Simulation summary

DFT (r2SCAN) run on GaAl3P4 (P-43m), silver atom occupying a gallium lattice site, an ordered alloy (remark: this charge state isn't settled) finished: distance from the Ag atom to its nearest neighbour, P (charge +1) = 2.49 Å, displacement of the Ag atom from the lattice site (charge +1) = 0.01 Å, distance from the Ag atom to its nearest neighbour, P (charge 0) = 2.45 Å, displacement of the Ag atom from the lattice site (charge 0) = 0.07 Å